Simulation summary

## Cu (Fm-3m), cleavage through a sheet of Sb on Cu sites in the (100) plane, 3.92 Sb per nm² or 1 per 4 primitive cells of the plane, neutral cell, cut between atomic planes 1.79 Å apart
r2SCAN+rVV10 on r2SCAN geometries results
remark: the same calculation in r2SCAN missed its lab check
change in the relaxed work of separation per Sb atom (its segregation energy from the crystal to the new surface, negative if it embrittles): -2.01 eV
relative change in the relaxed work of separation (from the pure crystal's): -30.9 %